Computed values

Sr6PtBi2 (P-62m) was studied in r2SCAN+rVV10, where its total ms (with SOC) equals 0.83 μB per formula unit.